Within detailed balance with unit sticking on r2SCAN+rVV10//rev-vdW-DF2, CH3NCCH2 adsorbed on Si-terminated CoSi2(111) (remark: the same calculation in rev-vdW-DF2 missed its lab check on binding energies) is found to have a desorption rate constant at 200 °C, log10(k/s⁻¹) of -9.8, a desorption rate constant at 300 °C, log10(k/s⁻¹) of -4.8 and a desorption rate constant at 400 °C, log10(k/s⁻¹) of -1.4.

chd adsorbed on Si-terminated TiSi(210) (axes b < c < a) (chd: 1,3-cyclohexadiene) was studied in detailed balance with unit sticking on r2SCAN+rVV10//rev-vdW-DF2 (remark: the same calculation in rev-vdW-DF2 missed its lab check on binding energies), where its desorption rate constant at 200 °C, log10(k/s⁻¹) equals 5.1, its desorption rate constant at 300 °C, log10(k/s⁻¹) equals 7.3 and its desorption rate constant at 400 °C, log10(k/s⁻¹) equals 8.8.